First-principles data

C substituting for Si at the coincidence interface of tetragonal MoSi2(110) with Ru(0001), one solute atom per 1.24 nm², matched at 7:19 surface cells, rotated by 4.2°, Ru strained by 1.6% and 1.3% by r2SCAN (remark: not checked against measurements; an idealized interface, with no sites tried inside the Ru; the conductor would break within itself first) => free-surface segregation energy from a substitutional site in bulk MoSi2 (negative if bound) (solute on the Ru fracture surface) -2.85 eV
zinc telluride (ZnTe), palladium-on-zinc substitution by r2SCAN+rVV10 with HSE06 band edges => highest stable charge 1 e, lowest stable charge -2 e
the gas-phase reaction TaH(OMe)4 → Ta(OMe)3 + MeOH by ωB97M-V//PBE0-D3(BJ) (remark: not checked against measurements) => Gibbs energy of reaction at 700 K and 1 bar 106 kJ/mol
decomposition of surface-bound NH₃ to surface-bound NH₂ and H on Ru(0001) with 6.9 coadsorbed CH₃ per nm², 1.02 nm² cell by rev-vdW-DF2 (remark: not checked against measurements) => reaction energy (each species adsorbed separately) 0.21 eV
bare Ga₂O₃(010) in its β phase, ordered monolayer of the thiol C12H26S (R-SH → RS* + H*, R = dodecyl, H* on a surface anion), 4.37 molecules per nm², 3 per cell by rev-vdW-DF2 (remark: this kind of calculation missed its lab check; such changes were mostly too negative; includes a rearrangement of the surface) => change in work function on coating (the step in the vacuum level, with no band bending) -2.12 eV
Si₂Cl₆* → SiCl₂SiCl₃* + Cl* on the Ni-terminated (100) surface of δ-Ni₂Si (b < a < c setting) with 1.9 PF₃/nm² preadsorbed, 1.05 nm² cell by rev-vdW-DF2 (remark: this method missed its lab check on clean surfaces' barriers; the clean surface's value is doubtful) => energy of the transition state less that on the clean surface, both relative to the gas 0.03 eV
dissociation of adsorbed SiH₂F₂ into adsorbed SiH₂F and F on Ni/Si-terminated NiSi(010) (b < a < c setting) by harmonic transition-state theory on optB88-vdW//rev-vdW-DF2 (remark: the same calculation in rev-vdW-DF2 missed its lab check on barriers; a bond is so stretched that an adsorbate may be little more than its pieces) => log10 of the backward rate constant in s⁻¹ (300 °C, per site at unit coverages) 2.3
rutile GeO2 [P42/mnm], Rh on Ge's site, charge +1, spin 1, about D2h symmetry, nucleus: O with 3 Ge at 1.88 to 1.91 Å, 3.45 Å from the atom with the most spin, mean of 4 alike by DD-PBE0 on HSE06 geometries => isotropic ¹⁷O hyperfine coupling a -1.72 MHz, axial ¹⁷O hyperfine coupling b (A∥ = a + 2b) -0.57 MHz, quadrupole coupling eQVzz/h of ¹⁷O 8.04 MHz, net spin on the atom (in its Voronoi cell) 0.007 electrons
2-atom Ti nanocluster on β-Si₃N₄(101̄0) whose surface holds 4.5 NH₂ and 4.5 NH per nm², unreacted with the surface by PBEsol (remark: the same calculation in r2SCAN+rVV10 missed its lab check; may include a change of the surface itself; rests on an intact structure that is metastable against reacting with the surface; the flat form isn't level) => energy of the heaped or upright form less the flat-lying form 1.55 eV
gallium nitride (GaN), manganese-on-gallium substitution adjacent to a fluorine-on-nitrogen substitution, charge +2, spin 2, about Cs symmetry, nucleus: Mn with 3 N at 1.90 to 1.92 Å and 1 F at 2.29 Å, part of the defect and with the most spin by DD-PBE0 on HSE06 geometries (remark: not checked against measurements) => quadrupole coupling eQVzz/h of ⁵⁵Mn -81.6 MHz
interstitial oxygen close to the interface of o-Hf₀.₅Zr₀.₅O₂(100) with amorphous SiO₂, 0.8 Å into the amorphous SiO2 from interface 2, bonded to 1 O + 1 Si at charge +2, bonded to 1 Hf + 2 Si at charge -2 by HISS (remark: one site in one model; a metastable level in HSE06; not converged with the cell's size; the same calculation in HSE06 missed its lab check) => transition level above valence band of orthorhombic Hf0.5Zr0.5O2 (-1/-2) 2.84 eV
(110) surface of ZnF₂, reaction Zn* + 2 F* + CH3CN(g) → Zn vacancy + ZnF2(CH3CN)(g) at a top Zn atom (originally bonded to 5 F), 1.65 nm² cell by HSE06-D3(BJ)//r2SCAN+rVV10 (remark: not checked against measurements) => overall reaction energy per atom removed 2.94 eV